formula	space group	theory	remark	electronic density of states near the Fermi level (within about 0.4 eV) [states/eV per atom]
TiCoPtAl	F222	rSCAN	doubtful: the average over energy may be far from the value at the Fermi level itself, and can even change the other way	0.572